Computed values

With rev-vdW-DF2, we obtain for the reaction Ni(CO)4* → Ni(CO)3* + CO* on Al/Ni-terminated NiAl(110) precovered with 4.3 CO per nm² (in-plane cell area 0.94 nm²) (remark: this method missed its lab check on clean surfaces' barriers) a change in transition-state energy from the clean surface, with both energies relative to the gas of 0.04 eV.